When the (010) surface of Ag2HgGeO4 in Fmm2 (ending in half a plane of Ag over O) is calculated with r2SCAN meta-GGA, the γ_surf is 0.47 J m-2.